First-principles data

| Compound | Case | Method | Remark | Log10 of the equilibrium fractional coverage by the intact molecule, ignoring reactions (250 °C) |
|---|---|---|---|---|
| amorphous SiO2 with 4.1 OH per nm² | triisobutylaluminium adsorbed, 1.45 nm² cell, gas at 10 Pa | transition-state theory on ωB97M-V//r2SCAN+rVV10 | not checked against measurements; one patch of a glass that a learned potential made; the slab has a lower form | -1.6 |
| bare W(110) | bis(cyclopentadienyl)dihydridomolybdenum adsorbed on a full inhibitor layer of bis(dimethylamino)dimethylsilane (bound by SiMe2(NMe2)2 → SiC4H12N* + C2H6N*; 1.3 per nm²), less one molecule per cell,, 1.48 nm² cell, gas at 10 Pa | transition-state theory on r2SCAN+rVV10 | not checked against measurements; with estimated vibrations | 0.0 |
| amorphous Si3N4 with 4.3×10¹⁴ cm⁻² NH2 and 4.3×10¹⁴ cm⁻² NH | (2,4-dimethylpentadienyl)(ethylcyclopentadienyl)ruthenium adsorbed on a full inhibitor layer of acetic acid (bound by AcOH + NH2* → C2H3O2* + NH3; 4.3 per nm²), 1.16 nm² periodic slab, gas held at 10 Pa | transition-state theory on HSE06-D3(BJ)//r2SCAN+rVV10 | not checked against measurements; one patch of a glass that a learned potential made; the slab has a lower form; with estimated vibrations | -6.2 |
| bare Ru(0001) slab | tricarbonyl(2,3-dimethylbutadiene)ruthenium adsorbed on a full inhibitor layer of pyridine (bound by pyridine → pyridine*; 2.5 per nm²), less one molecule per cell,, 1.57 nm² periodic slab, gas held at 10 Pa | transition-state theory on optB88-vdW//r2SCAN+rVV10 | not checked against measurements; with estimated vibrations | 0.0 |
| amorphous Al2O3 surface bearing 7.2 OH groups per nm² | PCl3 adsorbed, 1.11 nm² periodic slab, gas held at 10 Pa | transition-state theory on ωB97M-V//r2SCAN+rVV10 | not checked against measurements; includes a surface proton's move; one patch of a glass that a learned potential made; the slab has a lower form | -6.4 |